Simulation summary

compound & space group & system & functional & largest screened d-shell local moment in the paramagnetic phase [Bohr magnetons] & largest instantaneous d-electron local moment [Bohr magnetons] & quasiparticle mass enhancement 1/Z \\
\hline
cubic niobium monoxide & Pm$\bar{3}$m & +1% biaxial strain in the (110) plane & PBEsol+DMFT & 0.111 & 1.585 & 1.136 \\